Computed values

monoclinic BaSr5O6 (C2/m, No. 12) by hybrid DFT (HSE06) → enthalpy of formation -2.75 eV/atom
Y4HfCN4 (I4/m) by DFT (PBEsol) → enthalpy of formation -1.64 eV/atom
tetragonal V2Mn3Al (P4/mmm, No. 123) by SOGGA (remark: doubtful: it includes the strain energy of another functional's geometry) → enthalpy of formation -0.13 eV/atom
hexagonal NbAu2 (P6/mmm, No. 191) by DFT (PBEsol) → enthalpy of formation -0.20 eV/atom
orthorhombic Ta2MoZnGa (Pmc21, No. 26) by SG4 → enthalpy of formation -0.12 eV/atom
cubic V2MnNi3Ga2 (Pn-3m, No. 224) by SevenNet-0 (machine-learned potential) → enthalpy of formation -0.29 eV/atom
monoclinic AgCdInS3 (Cm, No. 8) by DFT (PBEsol) → enthalpy of formation -0.49 eV/atom
tetragonal AlTiTaO6 (P42nm, No. 102) by hybrid DFT (HSE06) → enthalpy of formation -3.11 eV/atom
triclinic NiV2F12 (P-1, No. 2), nanosheet, 1 layer by hybrid DFT (HSE06) (remark: doubtful: it includes the strain energy of another functional's geometry) → enthalpy of formation -2.72 eV/atom
Ta3W3Si2Ge (P-62m) by PET-OMat-S (machine-learned potential) → enthalpy of formation -0.26 eV/atom
trigonal SrGeTeO6 (P312, No. 149) by DFT (r2SCAN) → enthalpy of formation -2.03 eV/atom
cubic LiTaRuSi (F-43m, No. 216) by rev-vdW-DF2 (remark: doubtful: it includes the strain energy of another functional's geometry) → enthalpy of formation -0.48 eV/atom
monoclinic Li4Si2TeSe4S (Cm, No. 8) by WC (remark: doubtful: it includes the strain energy of another functional's geometry) → enthalpy of formation -0.82 eV/atom
orthorhombic Sc4CSeS (Imma, No. 74) by DFT (r2SCAN) → enthalpy of formation -1.37 eV/atom
RhPt2Zn (I4/mmm) by optPBE-vdW (remark: doubtful: it includes the strain energy of another functional's geometry) → enthalpy of formation -0.23 eV/atom
rhombohedral Ca4Ag3Bi (R-3m, No. 166) by SOGGA → enthalpy of formation -0.40 eV/atom
trigonal Sc3HfC2Sb2 (P3m1, No. 156) by r2SCAN+SOC (remark: doubtful: it includes the strain energy of another functional's geometry) → enthalpy of formation -0.90 eV/atom
monoclinic TaNbN (P21/m, No. 11) by DFT (PBEsol) → enthalpy of formation -0.98 eV/atom
orthorhombic FeAg3F7 (Cmmm, No. 65) by DFT (r2SCAN) (remark: not the ground state) → enthalpy of formation -1.75 eV/atom
Ta3Ni2 (I4/mmm) by SevenNet-0 (machine-learned potential) → enthalpy of formation -0.22 eV/atom
1T-CoSe2 by hybrid DFT (HSE06) (remark: doubtful: it includes the strain energy of another functional's geometry) → enthalpy of formation -0.26 eV/atom [experimental value: CoSe2 (Pa-3): formation enthalpy = -92.5 kJ/mol (298.15 K, from cell measurements at 343 to 431 K, electrochemical cell)]
rhombohedral InSbTe2 (R-3m, No. 166) by hybrid DFT (HSE06) → enthalpy of formation -0.19 eV/atom
Pt10InGa5 (P2/m) by hybrid DFT (HSE06) → enthalpy of formation -0.70 eV/atom
Au5Sn2Sb2 (C2/m) by DFT (r2SCAN) → enthalpy of formation 0.02 eV/atom
NbWMo3 (I4mm) by DFT (r2SCAN) → enthalpy of formation -0.06 eV/atom
Sn2Se3Te (Pm) by mBEEF (remark: doubtful: it includes the strain energy of another functional's geometry) → enthalpy of formation -0.24 eV/atom
rhombohedral Mo4C3 (R3m, No. 160) by N12 (remark: doubtful: it includes the strain energy of another functional's geometry) → enthalpy of formation -0.07 eV/atom
tetragonal LaIr2Ge (I41/amd, No. 141) by rVV10 (remark: doubtful: it includes the strain energy of another functional's geometry) → enthalpy of formation -0.74 eV/atom
Zr2SSe3 (P-1) by DFT-LDA (remark: doubtful: it includes the strain energy of another functional's geometry) → enthalpy of formation -1.50 eV/atom
MgZn3SeTe3 (Cm) by hybrid DFT (HSE06) → enthalpy of formation -0.76 eV/atom
monoclinic InGa4P3NSb (Cm, No. 8) by optPBE-vdW (remark: doubtful: it includes the strain energy of another functional's geometry) → enthalpy of formation -0.22 eV/atom
tetragonal BaSr3Ni2Bi2O12 (P-4m2, No. 115) by vdW-DF2 (remark: doubtful: it includes the strain energy of another functional's geometry) → enthalpy of formation -1.90 eV/atom